anatase phase of TiO₂, -2% biaxially strained (112) film, C2/c structure, axes as in the parent anatase cell, a ≤ b, single-domain fixed-strain response at 0 K by DFT-LDA (remark: the same calculation in r2SCAN+rVV10 missed its lab check) → directionally averaged static relative permittivity ε_r 42.3, out-of-plane static dielectric constant 51.9, static ε_r (E ∥ a) 50.1, static κ along the b axis 50.1, static permittivity ε_c 26.7
aluminum- and fluorine-doped tetragonal HfO₂ (space group P42/nmc) with Al on 12.5% of the cation sites and F on 6.25% of the anion sites, 0 GPa, Hf₂₈Al₄O₆₀F₄ quasirandom supercell, single configuration by GGA-PBEsol (remark: the same calculation in r2SCAN+rVV10 missed its lab check; the tetragonal cell is distorted, and is tetragonal only on average; the cell is held, and may deform if free; functionals disagree widely) → ε_r^S (static, mean) 49.5, lowest principal static κ at fixed strain 19.0, middle eigenvalue of the static dielectric tensor at fixed strain 43.1, largest principal low-frequency dielectric constant, clamped (fixed strain) 86.5
In-doped, O-deficient tetragonal HfO₂ (P42/nmc) with In on 6.25% of cation sites and compensating vacancies on 1.56% of O sites, 0 GPa, Hf₃₀In₂O₆₃ quasirandom supercell, single configuration by r²SCAN+rVV10 (remark: this method missed its lab check; the tetragonal cell is distorted, and is tetragonal only on average) → ε_r^S (static, mean) 30.3, lowest principal static κ at fixed strain 19.1, middle eigenvalue of the static dielectric tensor at fixed strain 34.1, largest principal low-frequency dielectric constant, clamped (fixed strain) 37.7
Gd-doped, O-deficient tetragonal ZrO₂ (P42/nmc) with Gd on 6.25% of cation sites and compensating vacancies on 1.56% of O sites, in-plane cell vectors of the polar phase's (111) plane scaled by +3% biaxial strain, own orientation of lowest energy, one special quasi-random Zr₃₀Gd₂O₆₃ cell by r²SCAN (remark: the same calculation in r2SCAN+rVV10 missed its lab check; the tetragonal cell is distorted, and is tetragonal only on average) → ε_r^S (static, mean) 52.5, out-of-plane static permittivity at fixed strain, fourfold axis about 55° from the film normal 27.6, lowest principal static κ at fixed strain 20.7, middle eigenvalue of the static dielectric tensor at fixed strain 38.9, largest principal low-frequency dielectric constant, clamped (fixed strain) 97.8